HSE06 run on YbBr2 in Pbca, (010) surface plane, slab thickness = 13.5 Å finished: average nearest-neighbor distance = 2.845 Å, distance between the top and bottom atomic planes of the slab = 14.37 Å, minimum nearest-neighbour distance = 2.773 Å
r2SCAN run on Cd3Mg2Te5 in I-4m2, (100) surface plane, slab thickness = 6.9 Å finished: average nearest-neighbor distance = 2.773 Å, distance between the top and bottom atomic planes of the slab = 5.029 Å, minimum nearest-neighbour distance = 2.727 Å
HSE06 run on GaLiS2 in I-42d (remark: doubtful: two programs disagree under PBEsol) finished: average nearest-neighbor distance = 2.319 Å
r2SCAN run on Sn2Zn2Ca in I4/mmm, (100) surface plane, slab thickness = 9.0 Å finished: average nearest-neighbor distance = 2.735 Å, distance between the top and bottom atomic planes of the slab = 6.956 Å, minimum nearest-neighbour distance = 2.403 Å